rhombohedral YBO3 (space group No. 167) | HSE | calculated band gap 7.04 eV
Cu2Ga2W3MoO16 (space group Pc) | HSE | calculated band gap 1.52 eV
tetragonal Ti3GeO8 (space group No. 115) | an optimally tuned hybrid with spin-orbit coupling | calculated band gap 3.98 eV
trigonal CsZn3I7 (space group No. 156) | HSE | calculated band gap 2.77 eV